Simulation summary

Within PBE, an ultrathin sheet of ordered Al$_{0.75}$Ga$_{0.25}$N is found to have a maximum zone-centre vibrational frequency of the computational cell of 868.3 cm-1.

Ge$_2$Sb$_2$Se$_2$Te$_2$S (space group Cm) was studied in SevenNet-0 (machine-learned potential), where its maximum zone-centre vibrational frequency of the computational cell equals 224.2 cm-1.

B2 CsBr was studied in PBE, where its maximum zone-centre vibrational frequency of the computational cell equals 69.66 cm-1.

ordered Ba$_{0.75}$Ca$_{0.25}$FCl (space group I4mm) was studied in PBE, where its maximum zone-centre vibrational frequency of the computational cell equals 317.0 cm-1 and its CaFCl–BaFCl mixing energy (P4/nmm endmembers as reference) equals 20.69 meV/atom.

Na$_3$S$_2$O (space group P3) was studied in PBE, where its maximum zone-centre vibrational frequency of the computational cell equals 666.6 cm-1 and its NaO–NaS mixing energy (P-62m endmembers as reference) equals -27.32 meV/atom.

Within LDA, CuAu-I-type GaSb$_{0.5}$As$_{0.5}$ is found to have a maximum zone-centre vibrational frequency of the computational cell of 248.9 cm-1 and a GaSb–GaAs mixing energy (F-43m endmembers as reference) of 31.29 meV/atom.

Within PBE, Ca3MgSi2 (space group Pn-3m) is found to have a maximum zone-centre vibrational frequency of the computational cell of 255.9 cm-1 and a Mg$_2$Si–Ca$_2$Si mixing energy (Fm-3m endmembers as reference) of 41.37 meV/atom.

ordered In$_{0.5}$Al$_{0.5}$Sb (space group P-4m2) was studied in PBE, where its maximum zone-centre vibrational frequency of the computational cell equals 302.7 cm-1.

B$_2$NAs (space group P3m1) was studied in GFN1-xTB (tight binding), where its maximum zone-centre vibrational frequency of the computational cell equals 918.3 cm-1.

Within PBEsol, rock-salt BaS (space group Fm-3m) is found to have a maximum zone-centre vibrational frequency of the computational cell of 173.4 cm-1.

A sheet of In3GaS4 was studied in PBEsol, where its maximum zone-centre vibrational frequency of the computational cell equals 328.1 cm-1 and its E$_{mix}$ (reference: GaS and InS sheets of the same type) equals 15.83 meV/atom.

ordered Ba$_{0.5}$Sr$_{0.5}$ZrO$_3$ (space group Imm2) was studied in rigid-ion Morse (force field), where its maximum zone-centre vibrational frequency of the computational cell equals 944.2 cm-1 and its SrZrO$_3$–BaZrO$_3$ mixing energy (Imma endmembers as reference) equals 9.073 meV/atom.